Computed values

Q: What does r²SCAN+rVV10 with HSE06 band edges give for a hexagonal Ti (101̄0) contact to orthorhombic SrSnO₃ (010) (remark: this method failed a lab check: a barrier's change between two metals on one substrate)?
A: The electron Schottky barrier is -0.174 eV and the hole Schottky barrier is 3.75 eV.